NiRuGa2 in P4/mmm, (111) surface, sites: 2 by RPA, on RPBE's structures → adsorption energy of CO in the random phase approximation -1.80 eV
(101)-oriented ThPd₈ surface in No. 139 by RPA, on RPBE's structures → adsorption energy of CO in the random phase approximation -1.37 eV